According to PET-OMat-S (machine-learned potential), cubic MgCoNiIn (F-43m) has a formation energy of -0.1 eV per atom.

According to SCAN, orthorhombic Ag2SiSTe2 (Cmc21) (remark: doubtful: it includes the strain energy of another functional's geometry) has a formation energy of -0.1 eV per atom.

At the MS2 level, rhombohedral PtAuAg2 (R-3m) (1:1 superlattice) shows a formation energy of 0.0 eV per atom.

According to SOGGA, monoclinic ordered Pd2Al1.5Ga1.5 (P2/m) (1:1 superlattice) (remark: doubtful: it includes the strain energy of another functional's geometry) has a formation energy of -0.7 eV per atom.